Computed values

DFT-r2SCAN predicts that a ScCuSrTe2S(130) slab in Cmcm, orthorhombic (Cu-terminated, with SrS beneath) has a tensile surface stress averaged over directions of 0.7 N/m.
DFT-r2SCAN predicts that a Sn2Ni2Mg(001) slab in Pmmn, orthorhombic (terminated by half a layer of Ni, with MgSn beneath) has a work function of 3.91 eV.